With GGA-PBEsol, we obtain for tetragonal Fe3Co3Ni2 (P4mm) a formation energy of 0.0 eV per atom.
Calculations on rhombohedral Ag7Cu (R-3m) with LDA (remark: doubtful: it includes the strain energy of another functional's geometry) yield a formation energy of 0.1 eV per atom.
Calculations on tetragonal V2Co (I4/mcm) with PET-OMat-S (machine-learned potential) yield a formation energy of -0.1 eV per atom.
Calculations on triclinic MgAg2GeSe4 (P1) with MS1 (remark: doubtful: it includes the strain energy of another functional's geometry) yield a formation energy of -0.5 eV per atom.
Calculations on HfZrTaTe6 (Cm) with vdW-DF-C09 (remark: doubtful: it includes the strain energy of another functional's geometry) yield a formation energy of -0.7 eV per atom.
Calculations on tetragonal Hf3Ga2 (P4/mbm) with MS-B86bl yield a formation energy of -0.5 eV per atom.
With GGA-PBEsol, we obtain for orthorhombic ZrHf2TaSi4 (Pmmm) a formation energy of -0.5 eV per atom.
Calculations on trigonal Zr3S3Se2Te (P3m1) with optPBE-vdW (remark: doubtful: it includes the strain energy of another functional's geometry) yield a formation energy of -1.3 eV per atom.
With SOGGA, we obtain for RhCo3Al4 (P4/mmm) a formation energy of -0.7 eV per atom.
Calculations on orthorhombic Mg4La4BiP3O2 (Amm2) with optPBE-vdW yield a formation energy of -1.5 eV per atom.
Calculations on Rb2CuCrI6 (P-3m1) with HSE yield a formation energy of -1.0 eV per atom.
Calculations on trigonal BaHfV2O8 (P-3m1) with r²SCAN yield a formation energy of -3.2 eV per atom.